Computed values

formula, space group, system, theory, remark, result
cubic yttrium sesquioxide, "Ia-3, no. 206", "Y-site vacancy (VY), charge +1, spin 1, on the Y site with 6 O at a mean 2.28 Å, about C1 symmetry, nucleus: O with 3 Y at 2.28 to 2.40 Å, with the most spin", r²SCAN on HSE06 geometries, the state is in doubt; in a test radical the isotropic part was over 25% off the all-electron value, a_iso(¹⁷O) -42.4 MHz; anisotropic part b of the ¹⁷O hyperfine interaction (A∥ = a_iso + 2b) -56.1 MHz
rock-salt ZrC, Fm-3m, -, rev-vdW-DF2, -, minimum C-C distance 3.321 Å; nearest C–Zr separation 2.348 Å; minimum Zr-Zr distance 3.321 Å
CH3CHO/Rh(111) adsorption system, -, -, detailed balance with unit sticking on r²SCAN+rVV10//rev-vdW-DF2, "the same calculation in rev-vdW-DF2 missed its lab check on binding energies; some starts fell apart, so it may be short-lived; the slab's lower magnetic state isn't used", log₁₀ of the desorption rate coefficient in s⁻¹ at 200 °C 4.9; log₁₀ of the desorption rate coefficient in s⁻¹ at 300 °C 7.1; log₁₀ of the desorption rate coefficient in s⁻¹ at 400 °C 8.7
the reaction Ta(NH)Cl4* → Ta(HCl)NCl3* on N-terminated ε-TaN(10-11), -, -, rev-vdW-DF2, "the barrier may be too low, as DFT didn't follow the whole path; the barrier may be far too high, as the path may not begin at the reactant's lowest pose", "r(N···H) of the scissile bond in the transition structure 2.74 Å; dTS(Cl-H), forming bond 1.30 Å; abs(ν_imag) at the TS, rigid slab 68 cm⁻¹; net Bader charge of the adsorbate at the transition state -1.08 e; ZPE correction to the forward barrier -0.09 eV"